dielectric-dependent range-separated hybrid r²SCAN run on Ag substitutional at the Sn site of freestanding single-layer SnO (remark: the defect holds the carrier little better than the perfect sheet does; an unsure charge correction; such values missed their lab check) finished: E(+2/+1) - E_VBM = 0.21 eV, E_CBM - E(+2/+1) = 5.41 eV, (+2/+1) transition level referenced to vacuum = -6.85 eV